{"compound": "SnSi3C2Ge2", "space_group": "Pm", "system": "neutral Si vacancy (site 5 of 6), 32-atom cell", "method": "r2SCAN", "remark": "doubtful: the result may have an error that comes from the set-up or the analysis", "mean outward shift of the defect site's first shell of neighbours [Å]": 0.458}
{"compound": "theta-Al2O3", "system": "substitutional Ge impurity at the O site (site 2 of 3), 1 in 36", "method": "LDA", "net spin moment of the cell [μB]": 2, "largest spin moment on one atom [μB]": 1.306}
{"compound": "Ba3In4Ge2", "space_group": "C2/m", "method": "PBEsol", "remark": "without LO-TO splitting", "highest zone-center phonon [cm-1]": 167}
{"compound": "MoNi8(100) surface", "space_group": "I4/mmm", "system": "14.9 Å film", "method": "AM05", "remark": "doubtful: the cells may be in different spin or electronic states, so their differences needn't come from the stated change", "work function [eV]": 4.52}